DFT results

Within r2SCAN on HSE06 geometries, B on N's site next to N on B's site in h-BN (P63/mmc) (at the measured lattice, charge +1, spin 1/2, about Cs symmetry) is found to have a total spin-up minus spin-down population of the B atoms of 0.03 electrons and a total spin-up minus spin-down population of the N atoms of 0.97 electrons.